Simulation summary

Within PET-OMAD-S (machine-learned potential), SrAg4 (space group I4/mmm, no. 139) is found to have a c44 of 17.20 GPa, a Poisson's ratio νH in the Hill approximation of 0.408, a polycrystalline longitudinal elastic wave velocity vl of 3.089 km s⁻¹, a polycrystalline transverse sound velocity of 1.218 km s⁻¹ and a Debye temperature from elastic constants of 146.1 K.

Hf3MnIr2 (space group P4/mmm, no. 123) was studied in PET-OMat-S (machine-learned potential), where its c44 equals 72.49 GPa and its Poisson's ratio νH in the Hill approximation equals 0.368.